α-GaN, pair made of boron incorporated on the gallium sublattice and phosphorus incorporated on the nitrogen sublattice, charge +1, spin 1/2, about Cs symmetry, nucleus: Ga with 4 N at 1.93 to 2.00 Å, 4.37 Å from the atom with the most spin, mean of 2 alike by PBEsol on HSE06 geometries (remark: this charge is never the stable one; the isotropic part lacks core polarization) => isotropic ⁶⁹Ga hyperfine coupling a -13.2 MHz, axial ⁶⁹Ga hyperfine coupling b (A∥ = a + 2b) 2.21 MHz
β-Ga2O3, pair made of titanium incorporated on the gallium sublattice and interstitial oxygen, charge 0, spin 1/2, on the Ga site with 6 O at a mean 2.00 Å, about C1 symmetry, nucleus: Ga with 5 O at 1.85 to 2.01 Å, 2.01 Å from the atom with the most spin by DD-PBE0 on HSE06 geometries (remark: this charge is never the stable one; the isotropic part lacks core polarization) => isotropic ⁶⁹Ga hyperfine coupling a -101 MHz, axial ⁶⁹Ga hyperfine coupling b (A∥ = a + 2b) -2.91 MHz